Calculated properties

Crystal & Symmetry & Case & Theory & Remark & Average nearest-neighbour interatomic distance [Å] & Height difference between the highest and lowest nuclei in the film [Å] & Smallest interatomic separation [Å] \\
\hline
PtNiO2 & R-3m & (11-20) facet, 7.1 Å thick film & PBEsol & not the ground state & 1.910 & 5.672 & 1.882 \\